Crystal; Space group; Functional; Theoretical energy band gap [eV]
CaBiBr₂; #166; HSE06; 1.10